Simulation summary

Task: estimate the HSE06 result for a N-on-O substitution in monoclinic hafnium oxide (remark: shallow levels aren't counted).
Answer: lowest stable charge state q_min -1 e